Simulation summary

crystal  symmetry  theory  result
Ti3VNi12  P4/mmm  r²SCAN  magnetisation 0.085 T; spin polarisation at Fermi level 79 %
Mn1 O6 Pt1 Sb1  C2/c  r²SCAN+U  magnetisation 0.47 T
Ga1 Ti1 Y1  P4/nmm  r²SCAN  magnetisation 0.38 T; spin polarisation at Fermi level 52 %
Cd1 Cr4 Mn1 S8  F-43m  r²SCAN  magnetisation 0.31 T
Sr2RhHfO6  C2/m  r²SCAN  magnetisation 0.091 T; spin polarisation at Fermi level -100 %
As2 Ba4 P1  I-42d  r²SCAN+rVV10  magnetisation 0.028 T; spin polarisation at Fermi level -36 %
Cd2 Na3 O6 Pt1  C2/m  r²SCAN  magnetisation 0.079 T; spin polarisation at Fermi level -96 %
Ca3 O14 Si4 Ti2  C2/c  r²SCAN+U  magnetisation 0.085 T
MgZrAg2  P4/mmm  r²SCAN  magnetisation 0.13 T; spin polarisation at Fermi level 19 %
Ge2 O6 V1  P21/c  r²SCAN+U  magnetisation 0.10 T
Cl8 Cs1 Pu1 Sr2  Pmmm  r²SCAN+rVV10  magnetisation 0.16 T
C10H18Cu2N4O10  P-1  r²SCAN+rVV10  magnetisation 0.060 T